Calculated properties

TiMoAlC (space group P-3m1, trigonal) | LDA | mean density of states in a window of roughly ±0.2 eV centred on EF: 0.297 states/eV per atom
TiPd2 (space group I4/mmm), at 20 GPa | LDA | mean density of states in a window of roughly ±0.2 eV centred on EF: 0.641 states/eV per atom | Fermi-surface average of vF: 3.512 10⁵ m/s
Pt7In3 (space group C2/m), -1.6% uniaxial strain along [010] | AM05 | mean density of states in a window of roughly ±0.2 eV centred on EF: 0.543 states/eV per atom
Sc4NiZnAlGa (space group R3m, rhombohedral) | vdW-DF2 | mean density of states in a window of roughly ±0.2 eV centred on EF: 0.684 states/eV per atom
AgAl2Te4 (space group P-42m) | rMS-RPBEl | mean density of states in a window of roughly ±0.2 eV centred on EF: 0.477 states/eV per atom
La5OsSe4 (space group I4/m, tetragonal) | LDA | mean density of states in a window of roughly ±0.2 eV centred on EF: 0.871 states/eV per atom
CaIrO3 (calcium iridate) (space group P6322, hexagonal), +0.5% biaxial strain in the (0001) plane | OFR2 | mean density of states in a window of roughly ±0.2 eV centred on EF: 0.561 states/eV per atom | elastic strain energy: 0.520 meV per atom | mean biaxial stress (tension positive): 0.994 GPa
WSiC2 (space group P63mc, hexagonal), on the lattice of TiSiC2 | LDA | mean density of states in a window of roughly ±0.2 eV centred on EF: 0.564 states/eV per atom